{"compound": "CsRbSiBrI5", "space_group": "Imm2", "system": "+2.4% biaxial strain parallel to (001), zero out-of-plane strain", "method": "GLLB-SC", "electron band mass [m0]": 0.42}
{"compound": "Sr2HfSnO6", "space_group": "Fm-3m", "method": "DFT-HSE06", "calculated minimum direct energy gap [eV]": 5.807}
{"compound": "TiHf2VSi4", "space_group": "Pmmm", "method": "DFT-PBE", "density of states within about 0.2 eV of the Fermi energy [states/eV per atom]": 0.588}
{"compound": "Fe2CoNi", "space_group": "P-6m2", "method": "MEAM (force field)", "remark": "without LO-TO splitting", "highest Γ-point phonon frequency [cm^-1]": 297}